spinel LiAl5O8: calculated and measured properties

### Density
| source | value | notes |
|---|---|---|
| r2SCAN | 3.63 g/cm³ | calculated |
| HSE06 | 3.64 g/cm³ | calculated |
| measured | 3.61 g/cm³ | zeta alumina, cubic |

### Lattice constant a
| source | value | notes |
|---|---|---|
| r2SCAN | 7.906 Å | calculated |
| measured | 7.907 Å | cubic primitive, low-temperature form, stable below 1295 C |